Computed values

| Formula | Symmetry | System | Functional | Remark | Result |
|---|---|---|---|---|---|
| Na(O2)2 | C2/m | - | HSE06 | - | theoretical E_gap 1.43 eV |
| Y2PtTe2 | R-3m | - | r2SCAN+rVV10 | - | heat of formation -1.17 eV atom⁻¹ |
| Cs3Ni2AsO2(AsO4)2 | P1 | - | r2SCAN+U | - | cell volume per atom 18.2 Å³ per atom |
| Li9MoTc7O32 | Amm2 | - | r²SCAN | - | net Bader charge of oxygen -0.92 e |
| LiGaSnF6 | Pc | temperature: 800 | PET-MAD, by heating in classical dynamics | - | onset temperature of the first change in average crystal symmetry in MD heating runs using a universal machine-learning potential 75 K |
| AgMnO3 | R-3 | - | r²SCAN | - | magnetic moment per atom 0.40 μB per atom |
| double perovskite Ba2ScOsO6 | - | species: CO2, start: crystal | PBE | - | exothermicity of the CO2 uptake reaction 1.17 eV per molecule; first-step CO2 uptake by mass 12.7 % |
| TiMn6Ga2Ge4 | P6/mmm | - | PBE | - | magnetic moment per atom 0.85 μB per atom |
| Li5Cr2H13 | P1 | - | r²SCAN | - | cell volume per atom 8.0 Å³ per atom |
| FeCrO4 (ferrous chromate) | I-4m2 | - | r2SCAN+U | the magnetic order is undecided | max. atomic moment 3.37 Bohr magnetons; saturation magnetisation μ_0M_s 0.33 T; energy gain of the FM state over the most stable alternative spin configuration 0.0 meV per magnetic atom |
| GdClF | R3m | - | r2SCAN+rVV10 | - | max. atomic moment 7.11 Bohr magnetons; saturation magnetisation μ_0M_s 0.00 T; energy gain of the FM state over the most stable alternative spin configuration -1 meV per magnetic atom |
| LiGdO2 | P2_1/c | - | r²SCAN | - | max. atomic moment 6.83 Bohr magnetons; saturation magnetisation μ_0M_s 0.00 T; energy gain of the FM state over the most stable alternative spin configuration -2.6 meV per magnetic atom |